Simulation summary

* BaCuAs2O7 (P21/c, monoclinic): r2SCAN+U occupation n_4p per As atom 1.2, DOS-weighted average of E − E_VBM over occupied As 4p states -4.64 eV, occupation n_2p per O atom 5.0, DOS-weighted average of E − E_VBM over occupied O 2p states -2.35 eV
* CoGaGe (P4/nmm): DFT (r2SCAN) occupation n_4s per Ge atom 1.3, DOS-weighted average of E − EF over occupied Ge 4s states -9.21 eV, occupation n_4p per Ge atom 2.8, DOS-weighted average of E − EF over occupied Ge 4p states -4.14 eV